Calculated properties

| crystal | space group | case | functional | E_vac − E_F [eV] |
|---|---|---|---|---|
| Co2PtNiCu4(11-20) | P3m1 | 5.1 Å thin film | HISS | 4.38 |
| TiNb5(1 0 0) | Cmmm | 9.2 Å thin film | SG4 | 4.50 |